We ran HSE06 on an In atom (bonded to 5 O at 2.04 to 2.35 Å; 2.5 Å from the defect's centre; 4.5 Å into the amorphous InGaZnO4 from the interface) at C on O's site with added H (charge +5; 5.2 Å into the amorphous InGaZnO4 from the interface) in a stack of a-SiO2 on a-InGaZnO4 (remark: one small model of the interface; includes a wider rearrangement of the stack; an unsure alignment; atoms move off their sites) and found that its intrinsic-atomic-orbital (IAO) charge of In (ground state) is 1.22 e.